First-principles data

O vacancy with added NH near the interface of SiO2 on the polar faces of 4H-SiC, 0.9 Å into the amorphous SiO2 from interface 1, the Si face, (0001), of 4H-SiC against SiO2 by r2SCAN meta-GGA (remark: one site in one model; this method missed its lab check) -> N-H bond length (charge state 0) 1.017 Å, harmonic N-H stretch wavenumber (charge state 0) 3460 cm-1, anharmonic N-H stretch wavenumber (charge state 0) 3302 cm-1, harmonic N-D stretch wavenumber (charge state 0) 2528 cm-1, anharmonic N-D stretch wavenumber (charge state 0) 2444 cm-1
O vacancy with added NH near the interface of SiO2 on Si0.75Ge0.25(001) strained to Si, 0.3 Å into the Si0.75Ge0.25 from interface 1 by r2SCAN meta-GGA (remark: one site in one model; this method missed its lab check) -> N-H bond length (charge state 0) 1.016 Å, harmonic N-H stretch wavenumber (charge state 0) 3515 cm-1, anharmonic N-H stretch wavenumber (charge state 0) 3373 cm-1, harmonic N-D stretch wavenumber (charge state 0) 2569 cm-1, anharmonic N-D stretch wavenumber (charge state 0) 2492 cm-1
C on Ga's site with added H near the interface of Al2O3 on GaN(0001), 5.9 Å into the GaN from interface 1, the Ga face, (0001), of GaN against Al2O3 by r2SCAN meta-GGA (remark: one site in one model; the passivant doesn't stay bonded at the defect; this method missed its lab check) -> N-H bond length (charge state +2) 1.008 Å, harmonic N-H stretch wavenumber (charge state +2) 3580 cm-1, anharmonic N-H stretch wavenumber (charge state +2) 3422 cm-1, harmonic N-D stretch wavenumber (charge state +2) 2616 cm-1, anharmonic N-D stretch wavenumber (charge state +2) 2531 cm-1